{"compound": "Pm-3m HoRh(111) on C2/m CuNbO3(021)", "method": "r2SCAN+rVV10", "shortest interfacial contact distance [Å]": 2.11, "interface dipole Δ [eV]": -0.721}
{"compound": "apatite Ca₅P₃O₁₂F(101̄1) on tetragonal PbTiO₃(100)", "method": "r2SCAN+rVV10", "interfacial work of separation [J/m^2]": 1.10, "shortest interfacial contact distance [Å]": 1.98, "interface dipole Δ [eV]": -0.151}
{"compound": "Al₃InN₄", "space_group": "I4̄2m, tetragonal", "method": "r2SCAN+rVV10", "magnetic moment [Bohr magnetons per atom]": 0.0}
{"compound": "Ti₃MnN₄", "space_group": "Pm3̄m, cubic", "method": "the RPA on formation and cohesion (on r2SCAN's orbitals)", "remark": "from α-Mn and hcp Ti", "compound formation energy from RPA total energies [eV/atom]": -1.42}
{"compound": "Nb₂CaBaK₂O₈", "space_group": "P3̄m1, trigonal", "method": "DFT (r2SCAN)", "magnetic moment [Bohr magnetons per atom]": 0.0}
{"compound": "Ta₂HfB₂", "space_group": "P4/mbm, tetragonal", "method": "DFT (r2SCAN)", "shear modulus G [GPa]": 164, "E-modulus [GPa]": 397}
{"compound": "P63/mmc Cd(0001) on Ia-3 Y2O3(110)", "method": "r2SCAN+rVV10 with HSE06 band edges", "remark": "this method failed a lab check: a barrier's change between two metals on one substrate", "n-type SBH [eV]": 2.10, "p-type SBH [eV]": 3.58}
{"compound": "Cr₇Zn₂SbSe₂S₆(0001)", "space_group": "P3̄1m, trigonal", "method": "DFT (r2SCAN)", "work function φ [eV]": 4.5}
{"compound": "tetragonal ZnF₂(101) on monoclinic SrGa₄O₇(100)", "method": "r2SCAN+rVV10", "interfacial work of separation [J/m^2]": 1.62, "shortest interfacial contact distance [Å]": 1.84, "interface dipole Δ [eV]": -0.191}
{"compound": "Cmcm CaSO4(001) on Pbcn MgTe2O5(010), fit 2", "method": "r2SCAN+rVV10 with HSE06 band edges", "valence band discontinuity ΔEv (positive if higher in CaSO₄) [eV]": -1.77, "conduction band discontinuity ΔEc (positive if higher in CaSO₄) [eV]": 3.18}
{"compound": "ThCaB₂N₄", "space_group": "R32, rhombohedral", "method": "hybrid DFT (HSE06)", "theoretical minimum vertical gap between the valence and conduction bands [eV]": 3.10, "theoretical band-gap energy (incl. SOC) [eV]": 3.08}
{"compound": "Ta₃CN₂", "space_group": "P6̄2m, hexagonal", "method": "DFT (r2SCAN)", "E_f [eV/atom]": -1.0}
{"compound": "α-Th(110) on orthorhombic MgSiN₂(010)", "method": "r2SCAN+rVV10", "shortest interfacial contact distance [Å]": 2.19, "interface dipole Δ [eV]": -0.225}
{"compound": "cubic ZnGa₂O₄(100) on a tetragonal Ba₃TiS₅(001) substrate", "method": "r2SCAN+rVV10 with HSE06 band edges", "valence band discontinuity ΔEv (positive if higher in ZnGa₂O₄) [eV]": -3.27, "conduction band discontinuity ΔEc (positive if higher in ZnGa₂O₄) [eV]": -1.05}
{"compound": "cubic BaO(100) on orthorhombic SrBi₂Ta₂O₉(100)", "method": "r2SCAN+rVV10", "shortest interfacial contact distance [Å]": 2.18}
{"compound": "junction between InGaN (In fraction 0.3125) and InAlN (In fraction 0.125) (substrate: ZnO(101̄0))", "method": "HSE06 + spin-orbit coupling", "remark": "this method failed a lab check: barrier for holes", "valence band discontinuity ΔEv (positive if higher in In₀.₃₁₂₅Ga₀.₆₈₇₅N) [eV]": 0.621}